Calculated properties

When monoclinic TaV3CrRh (Pm) is calculated with OFR2, the N(E) within ~0.4 eV of EF is 0.748 states/eV per atom.
When tetragonal Fe2RhAu (P4/mmm) is calculated with GGA-PBEsol, the a-axis lattice constant is 3.811 Å and the unit-cell parameter c is 3.722 Å.